Computed values

Task: estimate the PET-OMAD-S (machine-learned potential) result for Al4In2P5Sb [P3m1].
Answer: ΔH_f -0.34 eV/atom

Task: estimate the HSE06 hybrid DFT result for Ni5MnPtFe [P4/mmm].
Answer: atomic volume 12.2 Å3/atom

Q: What does PET-MAD-S 1.6 (machine-learned potential) give for chalcopyrite GaAgTe2?
A: The wavenumber of the lowest-lying optical phonon at the Brillouin zone centre (negative if imaginary) is 33.87 cm^-1.

Task: estimate the RPA@r²SCAN result for AlK2H5 [P4/mmm].
Answer: ΔH_f -0.32 eV/atom

Q: What does PET-MAD-S 1.6 (machine-learned potential) give for Ca2SnS3 [P-3m1]?
A: The wavenumber of the lowest-lying optical phonon at the Brillouin zone centre (negative if imaginary) is 44.23 cm^-1.

Q: What does optB88-vdW give for Li2ScRhO4 [P2/m]?
A: The electron effective mass is 1.17 m_0.

Task: estimate the OFR2 result for Ir3SrB2 [P6/mmm].
Answer: DOS within ~0.2 eV of E_F 0.167 states/eV per atom

Task: estimate the SevenNet-0 (machine-learned potential) result for Ni4RhTa [F-43m].
Answer: speed of sound (longitudinal, polycrystalline) 5.152 km/s, transverse wave speed c_T in a polycrystalline solid 2.334 km/s and Debye temperature from elastic constants 340.0 K